Ca2PF [Pmmn] | r2SCAN + SOC | r²SCAN bandgap including SOC 1.44 eV
LiBa₂As₂ [C2/m, monoclinic] | r2SCAN + SOC | r²SCAN bandgap including SOC 0.91 eV
Li₂MoO₄ [R3̄, rhombohedral] | r2SCAN + SOC | r²SCAN bandgap including SOC 4.83 eV
Rb₂Li₂CeO₄ [C2/m, monoclinic] | r2SCAN + SOC | r²SCAN bandgap including SOC 2.54 eV
Tl₂AuAsBr₆ [P1, triclinic] | r2SCAN + SOC | r²SCAN bandgap including SOC 1.89 eV
Rb2ZrAs2S6 [P-3] | r2SCAN + SOC | r²SCAN bandgap including SOC 1.93 eV
Rb₂NaInH₆ [Fm3̄m, cubic] | r2SCAN + SOC | r²SCAN bandgap including SOC 1.72 eV
Tl2HfO3 [P21/m] | r2SCAN + SOC | r²SCAN bandgap including SOC 1.63 eV
Cs₄UO₅ [I4/m, tetragonal] | r2SCAN + SOC | r²SCAN bandgap including SOC 2.06 eV
SnSb₂O₆ [P3̄1m, trigonal] | r2SCAN + SOC | r²SCAN bandgap including SOC 1.59 eV
KZnP₃O₉ [R3, rhombohedral] | r2SCAN + SOC | r²SCAN bandgap including SOC 5.83 eV
CsAlSi₃O₈ [P1̄, triclinic] | r2SCAN + SOC | r²SCAN bandgap including SOC 5.74 eV
K7SrBi2B15O30 [R32] | r2SCAN + SOC | r²SCAN bandgap including SOC 3.66 eV
BaSiP₂ [C2/c, monoclinic] | r2SCAN + SOC | r²SCAN bandgap including SOC 1.01 eV
BaCd₂Ti₂O₇ [Imm2, orthorhombic] | r2SCAN + SOC | r²SCAN bandgap including SOC 2.29 eV
KNaHgSe₂ [P2/c, monoclinic] | r2SCAN + SOC | r²SCAN bandgap including SOC 2.06 eV
C6H12ClNO3 [P21] | r2SCAN + SOC | r²SCAN bandgap including SOC 5.08 eV
K₂NaBiF₆ [P2₁/c, monoclinic] | r2SCAN + SOC | r²SCAN bandgap including SOC 4.59 eV
C12H22Br2MgN10O6 [P-1] | r2SCAN + SOC | r²SCAN bandgap including SOC 3.03 eV
Ba₂Sr₃CaS₆ [C2/m, monoclinic] | r2SCAN + SOC | r²SCAN bandgap including SOC 2.69 eV
C13H15FO2 [P-1] | r2SCAN + SOC | r²SCAN bandgap including SOC 4.75 eV
Te₂O₃F₃ [R3̄, rhombohedral] | r2SCAN + SOC | r²SCAN bandgap including SOC 2.95 eV
Cs₂TiSe₂S [P1̄, triclinic] | r2SCAN + SOC | r²SCAN bandgap including SOC 1.48 eV
K₂AgCaBr₅ [Cmc2₁, orthorhombic] | r2SCAN + SOC | r²SCAN bandgap including SOC 3.30 eV